Computed values

1. monoclinic UH8C14O6 in C2/m, #12: r2SCAN+rVV10 (remark: elastically unstable) elastic constant (C44) -2.6 GPa, elastic constant (C55) 11.1 GPa, elastic constant (C66) 2.5 GPa, elastic constant (C15) -5.4 GPa, elastic constant (C25) -12.4 GPa, elastic constant (C35) -7.4 GPa
2. hexagonal Cs6ReP4 in P6_3mc, #186: HSE calculated band gap 0.0 eV
3. tetragonal CaMg8Rh4 in I4/mmm, #139: r²SCAN width of hyperbolic range 0.00 eV, mean interband ε2 from 800 to 2500 nm 27
4. Pa2GeAs3 in P-4m2: r²SCAN absorption of a small sphere in water (400 to 700 nm) 12 μm²/μm³, absorption of a small sphere in water (700 to 1350 nm) 4.6 μm²/μm³